| Formula | Case | Functional | Remark | Result |
|---|---|---|---|---|
| bare Cu(111) surface | reaction Co(iPr-amd)2 → C16H33CoN4* + H* (by C-H scission; Co(iPr-amd)2 = bis(N,N'-diisopropylacetamidinato)cobalt), surface cell area 1.48 nm², p = 10 Pa | transition-state theory on optB88-vdW//r2SCAN+rVV10 | r2SCAN+rVV10 missed its lab check on sticking probabilities; a lower, reacted state exists; the adsorbed molecule has a nearly broken bond | Arrhenius activation energy for reaction from the adsorbed state (250 °C) 0.82 eV; lg(k/s⁻¹) for the reaction starting from the adsorbed state, 250 °C 5.6 |
| TiN(111), with a full layer of NH in the places of the next N | reaction N-H* + MoOCl4 → N-MoOCl3* + HCl, 0.93 nm² cell, gas at 10 Pa | transition-state theory on r2SCAN+rVV10 | this method missed its lab check on sticking probabilities; crowded by its periodic images; its electronic state is in doubt; the adsorbed molecule is an ion; the path was followed in a higher electronic state; the saddle may be that of another motion | Arrhenius activation energy for reaction from the adsorbed state (250 °C) 2.28 eV; log10(ν / s⁻¹) of the reaction out of the adsorbed state at 250 °C 14.1; lg(k/s⁻¹) for the reaction starting from the adsorbed state, 250 °C -7.9 |
| bare Mo(110) | reaction Mo(cht)(CO)3 → Mo(cht)(CO)2* + CO* (Mo(cht)(CO)3 = tricarbonyl(cycloheptatriene)molybdenum) at a full inhibitor layer of acetic acid (bound by AcOH → C2H3O* + O* + ½ H2; 3.9 per nm²), 1.54 nm² cell, gas at 10 Pa | transition-state theory on r2SCAN+rVV10 | not checked against measurements; a spectator ligand has slipped on or left its metal; from a constrained structure, not a true saddle; the top may be a constrained point on the way into the layer; with estimated vibrations | Arrhenius activation energy for reaction from the adsorbed state (250 °C) 1.05 eV; log10(ν / s⁻¹) of the reaction out of the adsorbed state at 250 °C 9.7; lg(k/s⁻¹) for the reaction starting from the adsorbed state, 250 °C -0.4; log₁₀ of the forward reaction rate per surface site (s⁻¹) at 250 °C, back reaction ignored -7.3 |
| Cu2O(100) with 5.6 bridging OH per nm² (a model of copper's native oxide), carrying the product of CoCp(CO)2 → C7H4CoO2* + H* (by C-H scission) | reaction Co(CO)2(C5H4)* + H2 → Co(CO)(C5H4)(H2)* + CO (with the co-reactant's H-H bond parted), 1.43 nm² cell, gas at 10 Pa | transition-state theory on rev-vdW-DF2//r2SCAN+rVV10 | not checked against measurements; a higher saddle may lie on the way; a spin crossing wasn't calculated; an approximate top, which may be no true saddle; its electronic state is in doubt; the precursor's own reaction is doubtful; with estimated vibrations | Arrhenius activation energy for reaction from the adsorbed state (250 °C) 2.19 eV; lg(k/s⁻¹) for the reaction starting from the adsorbed state, 250 °C -9.0; log k_b (base 10, backward reaction, s⁻¹) at 250 °C 0.0; log10 of the reactive sticking coefficient at 250 °C -22.2 |
| amorphous Al2O3 with 7.2 OH per nm² | reaction [C6H5O3P]H* + MoCl5 → [C6H5O3P]MoCl4* + HCl at a full inhibitor layer of phenylphosphonic acid (bound by PhPO3H2 + OH* → PC6H6O3* + H2O; 3.6 per nm²), 1.11 nm² cell, gas at 10 Pa | transition-state theory on HSE06-D3(BJ)//r2SCAN+rVV10 | not checked against measurements; one patch of a glass that a learned potential made; the slab has a lower form; with estimated vibrations | Arrhenius activation energy for reaction from the adsorbed state (400 °C) 2.15 eV; lg(k/s⁻¹) for the reaction starting from the adsorbed state, 400 °C -5.7; log10 of the reactive sticking coefficient at 400 °C -15.1 |
| amorphous HfO2 with 6.7 OH/nm² | reaction C5H7O2* + H2O → Hacac + OH* at a full inhibitor layer of acetylacetone (enol) (bound by Hacac + OH* → C5H7O2* + H2O; 3.3 per nm²), surface cell area 1.19 nm², p = 10 Pa | transition-state theory on ωB97M-V//r2SCAN+rVV10 | r2SCAN+rVV10 missed its lab check on layers' densities and losses; a lower path may exist; one patch of a glass that a learned potential made; the saddle may be that of another motion | Arrhenius activation energy for reaction from the adsorbed state (250 °C) 1.98 eV; lg(k/s⁻¹) for the reaction starting from the adsorbed state, 250 °C -6.5; log k_b (base 10, backward reaction, s⁻¹) at 250 °C 12.5; log10 of the reactive sticking coefficient at 250 °C -14.9 |
| amorphous SiO2 with 4.1 OH/nm² | reaction C8H18O3P* + H2 → OctPO3H2 + H* at a full inhibitor layer of octylphosphonic acid (bound by OctPO3H2 + OH* → PC8H18O3* + H2O; 4.1 per nm²), surface cell area 1.45 nm², p = 10 Pa | transition-state theory on rev-vdW-DF2//r2SCAN+rVV10 | r2SCAN+rVV10 missed its lab check on layers' densities and losses; one patch of a glass that a learned potential made; the reference surface relaxed to a lower form; the slab has a lower form | Arrhenius activation energy for reaction from the adsorbed state (250 °C) 1.47 eV; lg(k/s⁻¹) for the reaction starting from the adsorbed state, 250 °C -2.7; log k_b (base 10, backward reaction, s⁻¹) at 250 °C 6.2; Arrhenius activation energy of the gaseous product's desorption step, 250 °C 1.19 eV; log10 k in s⁻¹ for the product desorption step at 250 °C 10.1; log10 of the reactive sticking coefficient at 250 °C -16.5 |
| silicon (100)-(2×1) surface in which every dimer carries one NH2 group and one hydrogen atom (NH2 always on the same side of the row) | reaction Si-H* + Ru(tmm)(CO)3 → Si-Ru(CO)3(tmm·H)* (Ru(tmm)(CO)3 = tricarbonyl(trimethylenemethane)ruthenium) at a full inhibitor layer of butanethiol (bound by BuSH + NH2* → C4H9S* + NH3; 3.4 per nm²), less one molecule per cell,, surface cell area 1.18 nm², p = 10 Pa | transition-state theory on r2SCAN+rVV10 | not checked against measurements; its electronic state is in doubt; with estimated vibrations | Arrhenius activation energy for reaction from the adsorbed state (250 °C) 1.68 eV; log10(ν / s⁻¹) of the reaction out of the adsorbed state at 250 °C 12.3; lg(k/s⁻¹) for the reaction starting from the adsorbed state, 250 °C -3.9; log k_b (base 10, backward reaction, s⁻¹) at 250 °C 0.9; log₁₀ of the forward reaction rate per surface site (s⁻¹) at 250 °C, back reaction ignored -12.6 |